Ge(110) surface with all other sites capped by H, band of the umbrella of SiH3 bonded to Ge (one mode per cell) at the reacting site before the step SiH3* → SiH* + H2(g) (at two bonded surface atoms (Ge-SiH3 and Ge-H)), cell covering 1.4 square nanometres by PBEsol -> harmonic normal-mode frequency 801 cm-1
Si(100)-(2×1) surface made up of H–Si–Si–NH2 dimers with all NH2 groups on one side of the row, band of the rock of NH2 bonded to Si (4 modes per cell) at the reacting site before the step N-H* + MoO2Cl2 → N-MoO2Cl* + HCl, cell covering 1.2 square nanometres by PBEsol -> intensity-weighted mean harmonic frequency 834 cm-1